Computed values

chalcopyrite lithium indium ditelluride(110) surface, thickness t = 9.2 Å by rev-vdW-DF2 (remark: doubtful: it includes the strain energy of another functional's geometry) → surface formation energy 0.4 J/m2
tetragonal MoGeSi [I4mm] by PET-OMat-S (machine-learned potential) → bulk elastic modulus 175 GPa
orthorhombic HfTaNb2C4 [Cmmm] by r²SCAN → cell parameter a 6.382 Å, unit-cell parameter b 9.030 Å, c lattice constant 3.187 Å
rhombohedral CoNiSi2As2(11-20) surface [R3m], thickness t = 4.1 Å by GGA-PBE → mean NN distance 2.273 Å, vertical distance between the film's topmost and bottommost nuclei 3.367 Å, min. internuclear distance 2.169 Å
MoSi2-type FeAl2 [I4/mmm], Ag substituting for Fe, 11.1% Ag by GGA-PBEsol → total magnetization of the cell 0.954 μB, largest local spin magnetic moment μ_spin 0.284 μB
InGaAlN3 [P3m1], (11-20) surface, 6.6 Å film by DFT-LDA → E_vac − E_CBM 4.7 eV
rhombohedral BeGeAs2 [R3m] by DFT-LDA → density of electronic states g(E) within roughly 0.4 eV on either side of the Fermi level 0.076 states/eV per atom
CdMg2ZnS3Se [Cm] by r²SCAN → mean nearest-neighbour (NN) distance of zinc for a coordination number of 4 2.388 Å, mean nearest-neighbour (NN) distance of magnesium for a coordination number of 4 2.474 Å